Crystal; Symmetry; Functional; Remark; Result
La₅In₃; P6₃/mcm; r2SCAN meta-GGA; the magnetic order is undecided; "maximum local magnetic moment 0.21 Bohr magnetons; saturation magnetic polarisation Js 0.11 T; absolute DOS spin polarization at EF 13 %; energy of the lowest non-ferromagnetic order relative to the ferromagnetic state 3 meV per magnetic atom"
CoGaNbO₆; Pna2₁; r2SCAN+U; -; "maximum local magnetic moment 0.81 Bohr magnetons; saturation magnetic polarisation Js 0.00 T; energy of the lowest non-ferromagnetic order relative to the ferromagnetic state -3 meV per magnetic atom"
MnOs₂B₂; P3̄m1; r2SCAN meta-GGA; -; "maximum local magnetic moment 3.74 Bohr magnetons; saturation magnetic polarisation Js 0.00 T; absolute DOS spin polarization at EF 0.00 %; energy of the lowest non-ferromagnetic order relative to the ferromagnetic state -22 meV per magnetic atom"
NiW₂O₇; Pa3̄; r2SCAN+U+rVV10; -; "maximum local magnetic moment 1.72 Bohr magnetons; saturation magnetic polarisation Js 0.00 T; energy of the lowest non-ferromagnetic order relative to the ferromagnetic state -3 meV per magnetic atom"
SrCa₄Si₂; P2₁/m; r2SCAN meta-GGA; the magnetic order is undecided; "maximum local magnetic moment 0.08 Bohr magnetons; saturation magnetic polarisation Js 0.02 T; absolute DOS spin polarization at EF 55 %"
CrGe₄; C2; r2SCAN meta-GGA; -; "maximum local magnetic moment 2.69 Bohr magnetons; saturation magnetic polarisation Js 0.00 T; absolute DOS spin polarization at EF 0.00 %; energy of the lowest non-ferromagnetic order relative to the ferromagnetic state -19.9 meV per magnetic atom"
La2FeRhTe6; P21/c; r2SCAN+rVV10; -; "maximum local magnetic moment 3.28 Bohr magnetons; saturation magnetic polarisation Js 0.00 T; absolute DOS spin polarization at EF 0.00 %; energy of the lowest non-ferromagnetic order relative to the ferromagnetic state -72 meV per magnetic atom"
InMo₂N₃; Cmcm; r2SCAN meta-GGA; the magnetic order is undecided; "maximum local magnetic moment 0.81 Bohr magnetons; saturation magnetic polarisation Js 0.00 T; absolute DOS spin polarization at EF 0.00 %; energy of the lowest non-ferromagnetic order relative to the ferromagnetic state -1 meV per magnetic atom"